cubic Ba3Au4Al4 (#217) by r²SCAN → unsigned quadrupole coupling constant (QCC) of Al 2.01 MHz, highest Al NQR frequency 0.602 MHz
orthorhombic LaBiTe (#62) by r2SCAN+rVV10 → unsigned quadrupole coupling constant (QCC) of Bi 947 MHz, highest Bi NQR frequency 158 MHz, Te-site V_zz -2.73 ×10²¹ V/m², tellurium electric field gradient (EFG) asymmetry parameter 0.55
monoclinic SrBeNpN3 (#11) by r²SCAN → unsigned quadrupole coupling constant (QCC) of Be 0.794 MHz, highest Be NQR frequency 0.398 MHz
Cs2Sr(SeO3)2 (R-3m) by r²SCAN → unsigned quadrupole coupling constant (QCC) of O 8.39 MHz, highest O NQR frequency 2.51 MHz
tetragonal Ba7InBi2O2 (#139) by r2SCAN+rVV10 → unsigned quadrupole coupling constant (QCC) of Bi 122 MHz, highest Bi NQR frequency 20.2 MHz, O-site V_zz 3.37 ×10²¹ V/m², oxygen electric field gradient (EFG) asymmetry parameter 0.01, unsigned quadrupole coupling constant (QCC) of O 2.09 MHz, highest O NQR frequency 0.626 MHz
tetragonal TiVAl2 (#123) by r²SCAN → unsigned quadrupole coupling constant (QCC) of V 1.31 MHz, highest V NQR frequency 0.280 MHz, Al-site V_zz -2.08 ×10²¹ V/m², aluminum electric field gradient (EFG) asymmetry parameter 0.00, unsigned quadrupole coupling constant (QCC) of Al 7.37 MHz, highest Al NQR frequency 2.21 MHz
SrMnN2 (Cmce) by r²SCAN → unsigned quadrupole coupling constant (QCC) of Mn 36.4 MHz, highest Mn NQR frequency 10.8 MHz
tetragonal Y5AlS4 (#87) by r²SCAN → unsigned quadrupole coupling constant (QCC) of S 1.32 MHz, highest S NQR frequency 0.731 MHz
monoclinic K2TaBr6 (#14) by r2SCAN+rVV10 → unsigned quadrupole coupling constant (QCC) of Ta 1732 MHz, highest Ta NQR frequency 345 MHz
La2Pt4CuAs3 (P-4m2) by r²SCAN → unsigned quadrupole coupling constant (QCC) of Cu 13.0 MHz, highest Cu NQR frequency 6.48 MHz
tetragonal Cs2TaBr2Cl4 (#139) by r2SCAN+rVV10 → unsigned quadrupole coupling constant (QCC) of Ta 1654 MHz, highest Ta NQR frequency 338 MHz, Br-site V_zz 18.8 ×10²¹ V/m², bromine electric field gradient (EFG) asymmetry parameter 0.44, unsigned quadrupole coupling constant (QCC) of Br 140 MHz, highest Br NQR frequency 72.3 MHz
monoclinic Sr2CuGe (#11) by r²SCAN → unsigned quadrupole coupling constant (QCC) of Ge 22.9 MHz, highest Ge NQR frequency 3.82 MHz
Ba3ScRhO6 (R-3c) by r²SCAN → unsigned quadrupole coupling constant (QCC) of Sc 29.2 MHz, highest Sc NQR frequency 6.26 MHz, Rh-site V_zz 2.76 ×10²¹ V/m², rhodium electric field gradient (EFG) asymmetry parameter 0.00, O-site V_zz 7.49 ×10²¹ V/m², oxygen electric field gradient (EFG) asymmetry parameter 0.12
orthorhombic SrCaAl (#62) by r²SCAN → unsigned quadrupole coupling constant (QCC) of Ca 1.58 MHz, highest Ca NQR frequency 0.332 MHz, Al-site V_zz 2.09 ×10²¹ V/m², aluminum electric field gradient (EFG) asymmetry parameter 0.28, unsigned quadrupole coupling constant (QCC) of Al 7.42 MHz, highest Al NQR frequency 2.19 MHz
tetragonal Mg4InBi (#123) by r²SCAN → unsigned quadrupole coupling constant (QCC) of In 39.4 MHz, highest In NQR frequency 6.57 MHz, Bi-site V_zz 3.39 ×10²¹ V/m², bismuth electric field gradient (EFG) asymmetry parameter 0.00, unsigned quadrupole coupling constant (QCC) of Bi 34.6 MHz, highest Bi NQR frequency 5.77 MHz
orthorhombic K2Na2Sb2F10·3H2O (#63) by r²SCAN → unsigned quadrupole coupling constant (QCC) of Na 0.822 MHz, highest Na NQR frequency 0.466 MHz, Sb-site V_zz -27.7 ×10²¹ V/m², antimony electric field gradient (EFG) asymmetry parameter 0.16, unsigned quadrupole coupling constant (QCC) of Sb 364 MHz, highest Sb NQR frequency 109 MHz